When YCuAl (space group P-62m) is calculated with a learned potential, quasi-harmonic to first order, on a structure that the potential relaxed and DFT didn't, the α_L (directional avg., 300 K, ML potential) is 13.1 ×10⁻⁶ K⁻¹, the MLIP-predicted mean CLTE, 300 K to 1000 K is 13.6 ×10⁻⁶ K⁻¹, the Grüneisen γ (300 K, ML potential) is 1.61, the thermal pressure coefficient at room temperature from a machine-learning potential is 3.31 MPa/K, the α_a(300 K) from a machine-learned interatomic potential is 12.0 ×10⁻⁶ K⁻¹ and the α_b (300 K, MLIP) is 12.0 ×10⁻⁶ K⁻¹.